Calculated properties

HSE gives a Wᵢ center in zincblende GeSi (an ordered alloy, charge +1, spin 1/2, about C3v symmetry, nucleus: Si with 4 Ge at 2.40 to 2.43 Å and 1 W at 2.52 Å, 2.52 Å from the atom with the most spin) (remark: sensitive to the k-mesh) a site spin magnetisation (Voronoi-cell integration) of 0.014 electrons, a N_s↑ − N_s↓ in the atom's PAW sphere of -0.006 electrons, an integrated p spin density inside the atomic PAW sphere of -0.017 electrons and an integrated d spin density inside the atomic PAW sphere of 0.016 electrons.

HSE gives a S_O center in monoclinic zirconium(IV) oxide in P2₁/c, #14 (charge -1, spin 1/2, on the O site with 3 Zr at a mean 2.09 Å, about C1 symmetry, nucleus: Zr with 7 O at 2.07 to 2.28 Å, 3.17 Å from the atom with the most spin) a site spin magnetisation (Voronoi-cell integration) of 0.169 electrons, a N_s↑ − N_s↓ in the atom's PAW sphere of 0.011 electrons, an integrated p spin density inside the atomic PAW sphere of 0.001 electrons, an integrated d spin density inside the atomic PAW sphere of 0.119 electrons and an atomic f spin population ρ_f (PAW sphere) of 0.001 electrons.

DD-PBE0 on HSE06 geometries gives a Ti_Hf-Zr_Hf pair in hafnium(IV) oxide in Pca2₁, #29 (charge -2, spin 1, about C1 symmetry, nucleus: Hf with 7 O at 2.06 to 2.28 Å, 3.51 Å from the atom with the most spin) (remark: the electron may be partly the host's own) a site spin magnetisation (Voronoi-cell integration) of 0.003 electrons.

DD-PBE0 on HSE06 geometries gives Cr on Hf's site in HfZrO4 in Pc (polar orthorhombic phase, Hf and Zr in alternate (001) planes, charge -1, spin 3/2, about C1 symmetry, nucleus: Zr with 7 O at 2.04 to 2.27 Å, 3.36 Å from the atom with the most spin) a site spin magnetisation (Voronoi-cell integration) of 0.002 electrons.